Computed values

Cl₂Fe (P31m, trigonal) by r2SCAN+rVV10 => formation energy -1.1 eV/atom [lab value: Cl2Fe (lawrencite, R-3m): formation enthalpy -341.8 kJ/mol (298 K)]
MnNi2Be (P4/mmm) by r2SCAN+rVV10 => volume 10 Å³/atom
Cs₇F₁₁Mn₂ (I4/mmm, tetragonal) by r2SCAN+U => formation energy -3.0 eV/atom
ordered BaHf₀.₅Ti₀.₅O₃ (Fm3̄m, cubic) by r²SCAN => formation energy -3.5 eV/atom
B₂O₆ZnZr (R3̄, rhombohedral) by an optimally tuned hybrid (PBE-based, with a spin-orbit correction) => computed excess of the least direct gap over the band gap, by the optimally tuned hybrid 0.00 eV
Cl₂Co₂O (Fddd, orthorhombic) by r2SCAN+U => largest atomic moment 2.51 μB, magnetisation 0.00 T, lead of parallel spins over the best other order -49 meV per magnetic atom
AuCsO₂ (Cmcm, orthorhombic) by an optimally tuned hybrid (PBE-based, with a spin-orbit correction) => computed excess of the least direct gap over the band gap, by the optimally tuned hybrid 0.36 eV
LiMgSb (P6₃mc, hexagonal) by r2SCANh => formation energy -0.7 eV/atom
CrN₃U₂ (Immm, orthorhombic), treated as non-magnetic by r²SCAN => density 12.80 g/cm³, cohesive energy 6.02 eV/atom, states at Fermi level 1.522 per eV per atom
Br₇MoTc (Cm, monoclinic) by r2SCAN+rVV10 => formation energy -0.6 eV/atom
Cd₂K₄Li₂S₅ (I4̄m2, tetragonal) by r2SCAN+rVV10 => formation energy -1.2 eV/atom
La₂O₂Te (I4/mmm, tetragonal) by HSE => computed least direct gap 3.08 eV